Calculated properties

P₃Pd₇ScSr₂ (I-4m2, No. 119), barium substituting for strontium (Ba_Sr), 1 out of 4
functional: PET-OMat-S (machine-learned potential)
substitution energy: 0.54 eV

AsIn₇N₃P₃ (Cm, No. 8), zinc substituting for indium (Zn_In) (site 3 of 7), 1 out of 14
functional: DFT (PBEsol)
remark: doubtful: it relaxed to a cell whose proportions differ from the given one's by over 8%
substitution energy: 0.14 eV

FePd₁₄Ta (P4/mmm, No. 123), indium substituting for palladium (In_Pd) (site 4 of 5), 1 out of 28
functional: DFT (r2SCAN)
substitution energy: -0.65 eV

AlCoMn₂ (F-43m, No. 216), tungsten substituting for cobalt (W_Co), 1 out of 8
functional: r²SCAN+rVV10
remark: doubtful
substitution energy: 1.03 eV